Simulation summary

Al4TiGeO10 (space group Amm2), neutral Al vacancy (site 2 of 2), 48-atom cell
functional: r²SCAN+D3(BJ)
M_tot per cell: 3 μ_B
largest atomic spin magnetic moment: 0.696 μ_B